Computed values

HSE06 run on Na2ZnB2O5 (space group #2) finished: calculated smallest direct band-gap energy Eg,dir = 5.52 eV
HSE06 run on La4Si4O5N6 (space group #198) finished: calculated smallest direct band-gap energy Eg,dir = 4.82 eV
HSE06 run on Mg3Al6Mo4Se6S14 (space group #143) finished: calculated smallest direct band-gap energy Eg,dir = 1.12 eV, calculated band gap including spin-orbit coupling = 0.43 eV
HSE06+D3 run on CdInPS (space group #160) finished: calculated smallest direct band-gap energy Eg,dir = 1.68 eV, calculated band gap including spin-orbit coupling = 1.64 eV, density = 4.89 g/cm3, signed distance to the hull of all other phases (positive above) = 14 meV per atom
HSE06 run on Ca3BiCuTi3O12 (space group #1) finished: calculated smallest direct band-gap energy Eg,dir = 1.99 eV
HSE06 run on WTeSe (space group R3m) finished: calculated smallest direct band-gap energy Eg,dir = 1.79 eV, calculated band gap including spin-orbit coupling = 1.12 eV
HSE06 run on Bi2O2S (bismuth oxysulphide) (space group #58) finished: calculated smallest direct band-gap energy Eg,dir = 1.94 eV
HSE06 run on Sr2Si3O8 (space group P-1) finished: calculated smallest direct band-gap energy Eg,dir = 5.97 eV, calculated band gap including spin-orbit coupling = 5.97 eV, density = 2.62 g/cm3, signed distance to the hull of all other phases (positive above) = 34 meV per atom